First-principles data

Compound & Space group & Method & a [Å] & Unit-cell edge length b [Å] & c lattice constant [Å] \\
\hline
SnGe4SeTe4 & Cm & DFT-PBEsol & 7.218 & 4.165 & 17.50 \\